Computed values

With PBE0-D3(BJ), we obtain for gaseous AsMe2(NHtBu) a shortest As-C distance (centre to ligand) of 1.955 Å, a longest As-C distance (centre to ligand) of 1.969 Å, a As-N distance (centre to ligand) of 1.857 Å, an intrinsic atomic orbital charge on the central As of 0.68 e and a Bader charge on the central As of 1.11 e.